Calculated properties

With r²SCAN, we obtain for BaSb2 [P21/m] a net magnetic moment μ of 0.0 μB/atom. With r2SCAN+U, we obtain for Ag2 O7 V2 [C2/c] a net magnetic moment μ of 0.0 μB/atom. With r2SCAN+rVV10, we obtain for Ta3Pd2 [I4/mmm] a net magnetic moment μ of 0.0 μB/atom. Calculations on Hg2PbGeP4 [I-4] with r²SCAN yield a net magnetic moment μ of 0.0 μB/atom.